- TaHCp2 adsorbed on Si-terminated TaSi2(10-12): rev-vdW-DF2 closest Ta(ads)–Si(surf) contact 2.57 Å, shortest Ta(adsorbate)–Ta(surface) bond length 3.38 Å, closest H(ads)–Ta(surf) contact 2.08 Å, length of the longest Ta-C bond within the adsorbed species 2.42 Å, r_max(C–C), adsorbate-internal bonds 1.43 Å, internal Ta-H bond length of the adsorbate 1.87 Å